Computed values

HSE06 run on orthorhombic MgCuAgI₄ (#40) finished: mass density = 4.577 g/cc, average nearest-neighbour interatomic distance = 2.710 angstrom, unit-cell parameter a = 9.001 angstrom, b lattice parameter = 9.079 angstrom, c lattice constant = 12.49 angstrom
HSE06+D3(BJ) run on monoclinic ZrTiVS₆ (#8) finished: formation energy from the elements = -1.49 eV/atom
PBE0-1/3 run on BaScAgTe3 (Cmcm) finished: calculated band gap = 2.00 eV
r2SCANh run on Li2LaSbTe3S (Pm) finished: calculated band gap = 1.59 eV